First-principles data

Cs₂PdTe₂ [Immm, #71]; HSE; energy of formation -0.99 eV/atom
BaSrSnO₄ [Cmcm, #63]; r²SCAN (remark: without LO-TO splitting); top optical phonon 752 cm-1